Calculated properties

| Formula | Space group | System | Method | Remark | Result |
|---|---|---|---|---|---|
| bulk diffusion of H in fcc Au | - | - | RPBE | the same calculation in r2SCAN missed its lab check | migration barrier of interstitial H 0.14 eV |
| β-Si<sub>3</sub>N<sub>4</sub>(0001) surface terminated with 6.0 NH<sub>2</sub> and 6.0 NH per nm² | - | band of the antisymmetric N-H stretch of weakly hydrogen-bonded NH2 bonded to Si (the higher in wavenumber of 2 such; one mode per cell) at the reacting site after the step N-H* + HfI4 → N-HfI3* + HI, in-plane cell area of 1.5 nm² | r2SCAN+rVV10 | not checked against measurements; the product may have lower forms | integrated IR absorption intensity per cell, polarised along the surface normal 5.7 km/mol |
| orthorhombic Pca2₁ ZrO<sub>2</sub> | - | (011) film, equibiaxial strain +2%, lowest known unconstrained path from this search for polarization switching in 32 f.u. | HSE06 on r2SCAN+rVV10 geometries | - | calculated band-gap energy (at the transition state) 5.45 eV |
| TiN(111) slab capped by a complete layer of NH in place of the next N plane | - | C atom (bonded to 3 H and C; one of 2 alike) of intact adsorbed AlMe2(OiPr), surface coverage 1.08 nm⁻² | RPBE ΔSCF on r2SCAN+rVV10 geometries | not checked against measurements; an idealized termination; the hole is probably overscreened in this small cell | core-level C 1s binding-energy shift (relative to C bonded to 3 H and C in gaseous AlMe2(OiPr), after adding the adsorbate-free surface's work function) -2.34 eV |
| the reaction CH3CH2I* → CH3CHI* + H* on Ir(111) precovered with 1.9 hfac per nm² | - | 1.61 nm² cell, hfac: hexafluoroacetylacetonate | harmonic transition-state theory on optB88-vdW//rev-vdW-DF2 | the same calculation in rev-vdW-DF2 missed its lab check on clean surfaces' barriers | log₁₀ of the forward rate constant k<sub>f</sub> (s⁻¹) at 200 °C 3.7; log₁₀ of the forward rate constant k<sub>f</sub> (s⁻¹) at 300 °C 5.2; log₁₀ of the forward rate constant k<sub>f</sub> (s⁻¹) at 400 °C 6.2; log10 of the reverse reaction rate per site in s⁻¹ at unit coverages and 300 °C 7.6 |
| O vacancy with 2 N in place of 2 O beside it near the interface of monoclinic HfO2(001) on amorphous SiO2 | - | 0.2 Å from interface 1 in m-HfO<sub>2</sub> | DFT-r2SCAN | one site in one model; a metastable level in HSE06; involves a charge at which two N have bonded as N2 or its anion; the defect moves or rebonds away from this site; its depth differs with its charge; the same calculation in HSE06 missed its lab check | ε(+6/+5) − E<sub>VBM</sub> (monoclinic HfO<sub>2</sub>) 1.52 eV |
| aqueous H<sub>2</sub>O<sub>2</sub> + Sn(OH)<sub>3</sub>(OSnF(OH)<sub>2</sub>) reaction that gives SnF(OH)<sub>2</sub>(OOH) + Sn(OH)<sub>4</sub> | - | pure water as a continuum only, non-dissociated solutes at 1 mol/L | r2SCAN-D4/SMD//B3LYP-D4 | checked against only a few measurements | Gibbs free energy change for the reaction at 25 °C 13.8 kJ mol⁻¹ |
| gaseous SnCl2(OtBu) | - | name: (tert-butoxo)dichlorotin | G0W0@ωB97X-D3(BJ)//ωB97X-D3(BJ) | not checked against measurements | electron binding energy of occupied level 1, numbered downward from the highest with degenerate levels taken together 9.2 eV; electron binding energy of occupied level 2, numbered downward from the highest with degenerate levels taken together 10.5 eV; electron binding energy of occupied level 3, numbered downward from the highest with degenerate levels taken together 10.8 eV; electron binding energy of occupied level 4, numbered downward from the highest with degenerate levels taken together 11.3 eV; electron binding energy of occupied level 5, numbered downward from the highest with degenerate levels taken together 11.6 eV; electron binding energy of occupied level 6, numbered downward from the highest with degenerate levels taken together 11.9 eV |
| Ni3 Si1 | Pm-3m, No. 221 | Re impurity, element-rich limits at μ<sub>i</sub> = μ<sub>i</sub>(pure element) or where a vacancy formation energy reaches zero, other compounds neglected | optB86b-vdW on r2SCAN geometries | the same calculation in r2SCAN missed its lab check | Q (V_Ni mechanism, equilibrium, Ni-rich, from the most stable site) 3.68 eV; equilibrium E<sub>a</sub> for Ni-vacancy-assisted diffusion from the ground-state site, Si-rich 1.85 eV |
| amorphous oxide with a metal composition of In:Ga:Zn = 2:3:1 | - | O atom (bonded to 2 In and 1 Ga; 3.62 Å from the defect) at interstitial H (charge +1; as a hydroxyl; nearest metals Ga at 2.3 Å, Ga at 2.6 Å, In at 2.6 Å, In at 3.0 Å and Ga at 3.0 Å) | DFT-r2SCAN | such values missed their lab check; a learned potential made the glass | ¹⁷O quadrupole coupling constant (C_Q) 4.93 MHz; electric field gradient asymmetry parameter 0.29 |
| Cl/ZrN(100) with 9.5 Cl atoms nm⁻² adsorbed on the originally clean surface | - | surface area of 0.84 nm² per cell | r2SCAN+rVV10 | - | mean net atomic charge (Bader) before modification, surface Zr that gains 1 added Cl neighbours 1.99 e; mean QTAIM (Bader) atomic charge of surface Zr in the modified surface, 1 added Cl attached 2.24 e; initial mean bond distance to back-bonded N neighbours, intact bonds, for surface Zr that takes up 1 added Cl 2.268 Å; average backbond length to N after the modification for surface Zr bound to 1 of the added Cl (intact backbonds only) 2.307 Å |
| w-AlN | - | Ca<sub>Al</sub>-C<sub>N</sub> associate, charge 0, atom: C with 3 Al at 1.94 to 2.00 Å and 1 Ca at 2.22 Å, part of the defect | DFT-r2SCAN | - | net Bader charge on C in the ground state -1.83 e |
| a free-standing (101) film of 8 cation layers cut from polar orthorhombic (Pca21) Hf0.5Zr0.5O2 | - | polar axis c, Hf and Zr in alternate planes, at -3% biaxial strain, bare | HSE06 on r2SCAN+rVV10 geometries | not checked against measurements; includes the effect of the field from its faces' net charge; it may have no barrier to the lower form; only metastable | slab excess energy over the equally strained bulk, divided by the combined area of both faces 1.842 J m-2; energy relative to the unstrained bulk monoclinic (P21/c) phase 642.5 meV per cation |
| chd adsorbed on Mo(110) precovered with 1.7 PhEt per nm² | - | 1.75 nm² cell, PhEt: ethylbenzene, chd: 1,3-cyclohexadiene | rev-vdW-DF2 | the search may have missed a lower arrangement of the layer | nearest-neighbour C_ads–Mo_surf distance 2.13 Å; nearest-neighbour H_ads–Mo_surf distance 1.97 Å; longest intra-adsorbate C-C bond length 1.53 Å; C–H bond distance in the adsorbate 1.17 Å |
| bulk diffusion of N in fcc Cu | - | - | DFT-PBEsol | the same calculation in r2SCAN missed its lab check | migration barrier of interstitial N 1.08 eV |
| SiH<sub>2</sub>I<sub>2</sub>* → SiH<sub>2</sub>I* + I* over Si-terminated Mo<sub>3</sub>Si(110) in the presence of 3.0 CO per nm² | - | in-plane cell area 1.35 nm² | harmonic transition-state theory on rev-vdW-DF2 | this method missed its lab check on clean surfaces' barriers; an adsorbed state may be short-lived | log10 of the reverse reaction rate per site in s⁻¹ at unit coverages and 300 °C 7.0 |